First-principles data

According to r2SCAN+rVV10, tetrakis(dimethylamido)hafnium adsorbed on a full inhibitor layer of 1-hexyne (bound by BuCCH + OH* → C6H9* + H2O; 5.0 per nm²) on a-HfO₂ with a surface OH coverage of 6.7 per nm² (surface cell area 1.19 nm²) (remark: one patch of a glass that a learned potential made) has a shortest distance from the molecule's Hf to an inhibitor's H of 3.28 Å, a height of the precursor's Hf above the undisturbed layer's top heavy atom of 0.9 Å and a net Bader charge of the adsorbed molecule of 0.03 e.

At the r2SCAN+rVV10 level, HfCl4 adsorbed on a full inhibitor layer of butyltrihydroxysilane (bound by Si(nBu)(OH)3 → SiC4H11O3* + ½ H2; 5.4 per nm²) on clean Cu(111) (surface cell area 1.48 nm²) (remark: the reference layer relaxed to a lower form) shows a shortest distance from the molecule's Hf to an inhibitor's H of 3.16 Å, a height of the precursor's Hf above the undisturbed layer's top heavy atom of 3.1 Å and a net Bader charge of the adsorbed molecule of 0.01 e.

At the r2SCAN+rVV10 level, HfCl4 adsorbed on a full inhibitor layer of octylphosphonic acid (bound by OctPO3H2 → PC8H18O3* + ½ H2; 5.7 per nm²), less one molecule per cell, on bare Ru(0001) (1.57 nm² cell) (remark: the adsorbed precursor has a lower state, perhaps behind a barrier; the reference layer relaxed to a lower form) shows a shortest distance from the molecule's Hf to an inhibitor's H of 3.22 Å, a height of the precursor's Hf above the undisturbed layer's top heavy atom of -0.3 Å and a net Bader charge of the adsorbed molecule of -0.05 e.